Simulation summary

According to r2SCAN, hafnium replacing calcium (3-fold site) in Ca5Au2 in P-1 (1 in 20) has a substitutional energy of 1.65 eV.

At the WC level, bismuth replacing calcium in CsCaHF2 in P4/mmm (1 in 6) (remark: doubtful: it includes the strain energy of another functional's geometry) shows a substitutional energy of 6.20 eV.

At the PET-OMat-S (machine-learned potential) level, nickel replacing palladium in L21 ScPd2In (1 in 16) shows a substitutional energy of 0.86 eV.

At the r²SCAN+rVV10 level, hafnium replacing titanium (site 3 of 3) in CrTi3TaC5 in R3m (1 in 12) (remark: doubtful: it includes the strain energy of another functional's geometry) shows a substitutional energy of 0.12 eV.